First-principles data

With HSE, we obtain for henmilite Ca2Cu[B(OH)4]2(OH)4 (P-1) a calculated band gap of 4.13 eV.
Calculations on Li2V2O5F2 (Cc, #9) with r²SCAN yield a volume of 11.3 Å³ per atom.
With HSE, we obtain for LiFeCr4O8 (F-43m, #216) a calculated band gap of 2.72 eV.
Calculations on HfZrSe4 (C2/m) with r2SCAN+rVV10 shifted to the HSE06 gap yield a calculated onset above band gap of 0.94 eV, an onset of direct absorption at 10 per μm of 2.06 eV, a direct absorption at 589 nm of 12 per μm and an efficiency of an ideal solar cell 0.5 μm thick by direct absorption of 14.5 %.